L11 CuPt in R-3m, in the NiPt lattice
functional: MS2
remark: doubtful
density of states N(E) averaged over approximately E<sub>F</sub> ± 0.2 eV: 0.410 states/eV per atom

ZrReS4 in P-6m2, biaxially strained by +1% in the (0001) plane, cell otherwise fixed
functional: r²SCAN+SOC
density of states N(E) averaged over approximately E<sub>F</sub> ± 0.2 eV: 0.517 states/eV per atom

Ba<sub>4</sub>BiSb in I4mm, ε<sub>biax</sub> = -2% in the (001) plane
functional: TPSS
remark: doubtful
density of states N(E) averaged over approximately E<sub>F</sub> ± 0.2 eV: 0.662 states/eV per atom

As<sub>2</sub>FeKNi in I-4m2
functional: DFT (PBE)
density of states N(E) averaged over approximately E<sub>F</sub> ± 0.2 eV: 0.510 states/eV per atom

NiPtS<sub>2</sub> in R3m
functional: r²SCAN+rVV10
density of states N(E) averaged over approximately E<sub>F</sub> ± 0.2 eV: 0.543 states/eV per atom
average band velocity magnitude at E<sub>F</sub>: 5.267 10⁵ m/s

Au<sub>2</sub>In<sub>3</sub>Ni<sub>2</sub>Sn<sub>3</sub> in P3m1
functional: rSCAN
density of states N(E) averaged over approximately E<sub>F</sub> ± 0.2 eV: 0.305 states/eV per atom

PdSiV in P-62m
functional: DFT (PBE)
remark: not the ground state
density of states N(E) averaged over approximately E<sub>F</sub> ± 0.2 eV: 0.724 states/eV per atom
spin polarisation in the vicinity of the Fermi level: 25.15 %
largest single-site spin moment (m<sub>max</sub>): 1.105 Bohr magnetons

FeSb in P63/mmc
functional: DFT (PBEsol)
density of states N(E) averaged over approximately E<sub>F</sub> ± 0.2 eV: 0.883 states/eV per atom
average band velocity magnitude at E<sub>F</sub>: 3.293 10⁵ m/s
spin polarisation in the vicinity of the Fermi level: -38.08 %
largest single-site spin moment (m<sub>max</sub>): 1.223 Bohr magnetons